Simulation summary

We ran r2SCAN on Cd2Hg3S5 (space group R3m) and found that its crystal density is 6.333 g/cm3, its mean nearest-neighbor separation is 2.558 angstrom, its a is 4.187 angstrom, its length of lattice vector c is 51.14 angstrom and its average of the 4 shortest interatomic distances from the S site is 2.562 angstrom.
When rhombohedral UNaSe₄ (space group R3̄m, #166) is calculated with PBEsol, the crystal density is 6.409 g/cm3, the mean nearest-neighbor separation is 2.763 angstrom, the a is 4.903 angstrom, the length of lattice vector c is 21.54 angstrom and the average distance from the Se site to its first coordination shell is 2.893 angstrom.
When tetragonal Sn₃CuO₄ (space group P4mm, #99) is calculated with rev-vdW-DF2, the crystal density is 5.991 g/cm3, the mean nearest-neighbor separation is 2.136 angstrom, the a is 3.844 angstrom, the length of lattice vector c is 9.073 angstrom and the average of the 4 shortest interatomic distances from the Cu site is 1.954 angstrom.
When AuNi2VS4 (space group P-42m) is calculated with r2SCAN, the crystal density is 5.108 g/cm3, the mean nearest-neighbor separation is 2.251 angstrom, the a is 5.321 angstrom, the length of lattice vector c is 5.668 angstrom and the average of the 4 shortest interatomic distances from the Au site is 2.499 angstrom.